* (110)-oriented In$_{4}$AsP$_{3}$ surface [#215], terminated by In$_{2}$P$_{2}$ over In$_{2}$AsP, from the bulk band edges: r2SCAN+rVV10 ionisation energy 5.32 eV
* (10-1)-oriented Ba$_{3}$B$_{6}$O$_{11}$F$_{2}$ surface [#4], terminated by 3 O over O, from the bulk band edges: r2SCAN ionisation energy 6.74 eV
* (001)-oriented sarcopside-type nickel orthophosphate surface [#14], terminated by Ni over O, from the bulk band edges: r2SCAN+U ionisation energy 6.43 eV
* BaCaMnTe3 [Cmcm], (100) surface, ending in BaCaMnTe3 over BaCaMnTe3, from the bulk band edges: r2SCAN+rVV10 ionisation energy 4.78 eV
* (100)-oriented SrGeS$_{3}$ surface [#12], terminated by Sr over 2 S, from the bulk band edges: r2SCAN+rVV10 ionisation energy 6.46 eV
* In3AlO6 [R-3], (10-11) surface, ending in half a plane of In over O and O, from the bulk band edges: HSE06 ionisation energy 6.93 eV
* (010)-oriented dialuminium titanium pentaoxide surface [#36], terminated by O over O and Ti, from the bulk band edges: r2SCAN ionisation energy 8.62 eV
* (100)-oriented B-type yttrium(III) oxide surface, terminated by YO over O, from the bulk band edges: HSE06 ionisation energy 5.32 eV
* (001)-oriented GeSiS$_{4}$ surface [#82], terminated by half a plane of Ge over 2 S, from the bulk band edges: HSE06 ionisation energy 7.42 eV
* (010)-oriented C$_{10}$H$_{12}$CdN$_{4}$O$_{4}$ surface [#2], terminated by H over C, 2 H and C, from the bulk band edges: r2SCAN+rVV10 ionisation energy 5.76 eV
* Y2WO6 [P212121], (010) surface, ending in Y over O, from the bulk band edges: r2SCAN ionisation energy 7.20 eV
* Sr2ZnN2 [I4/mmm], (101) surface, ending in Sr over N, from the bulk band edges: r2SCAN ionisation energy 1.87 eV
* Y2SiO4S [Pbcm], (011) surface, ending in O over S, from the bulk band edges: r2SCAN ionisation energy 4.86 eV
* SnSO4 [P-1], (011) surface, ending in Sn over 2 O, from the bulk band edges: r2SCAN+rVV10 ionisation energy 5.15 eV
* (001)-oriented cupric iodate surface [#4], terminated by I over O and O, from the bulk band edges: r2SCAN ionisation energy 5.91 eV
* (100)-oriented Sr$_{2}$Hf$_{3}$O$_{8}$ surface [#12], terminated by Sr over 4 O, from the bulk band edges: HSE06 ionisation energy 4.36 eV
* Rb2BeF4 [Pnma], (001) surface, ending in Rb over 2 F, from the bulk band edges: HSE06 ionisation energy 8.26 eV
* (001)-oriented MgCd$_{2}$ZnTe$_{4}$ surface [#82], terminated by Cd (out of MgCd) over 2 Te, from the bulk band edges: HSE06 ionisation energy 5.62 eV
* (112)-oriented CrVO4-type indium orthophosphate surface, terminated by O over O and O, from the bulk band edges: r2SCAN ionisation energy 8.30 eV
* (010)-oriented gallium orthovanadate surface [#63], terminated by half a plane of Ga over 2 O, from the bulk band edges: HSE06 ionisation energy 9.60 eV
* (110)-oriented Ca$_{2}$Fe$_{7}$O$_{11}$ surface [#12], terminated by O over FeO (out of FeO$_{2}$) and O, from the bulk band edges: r2SCAN ionisation energy 4.66 eV
* (0001)-oriented barium calcium carbonate surface [#150], terminated by half a plane of Ca over CO$_{3}$, from the bulk band edges: HSE06 ionisation energy 6.06 eV
* (001)-oriented KAsOF$_{4}$ surface [#14], terminated by 2 F over KF, from the bulk band edges: r2SCAN ionisation energy 7.60 eV
* AuV2S4 [Imm2], (031) surface, ending in S over S and V, from the bulk band edges: r2SCAN ionisation energy 5.84 eV
* (100)-oriented RuMo$_{2}$S$_{4}$ surface [#2], terminated by S over MoS, from the bulk band edges: HSE06 ionisation energy 5.49 eV
* (10-11)-oriented LiSbS$_{2}$ surface [#148], terminated by Sb over S, from the bulk band edges: HSE06 ionisation energy 5.67 eV
* (100)-oriented La$_{2}$Si$_{3}$O$_{9}$ surface [#12], terminated by O over LaO, from the bulk band edges: r2SCAN ionisation energy 6.39 eV
* (10-10)-oriented Sr$_{2}$MgH$_{6}$ surface [#164], terminated by H over Sr, from the bulk band edges: HSE06 ionisation energy 3.55 eV
* (100)-oriented Cs$_{2}$KMoF$_{6}$ surface [#225], terminated by half a plane of Cs over F, from the bulk band edges: HSE06 ionisation energy 3.60 eV
* (11-20)-oriented C$_{8}$H$_{2}$Mn$_{2}$O$_{6}$ surface [#148], terminated by Mn over O, from the bulk band edges: HSE06 ionisation energy 5.62 eV
* (10-11)-oriented Tl$_{2}$Nb$_{6}$VCl$_{18}$ surface [#148], terminated by Cl over V, from the bulk band edges: r2SCAN+U ionisation energy 5.20 eV
* (11-20)-oriented CaSiTeO$_{6}$ surface [#149], terminated by O over O and O, from the bulk band edges: r2SCAN ionisation energy 8.26 eV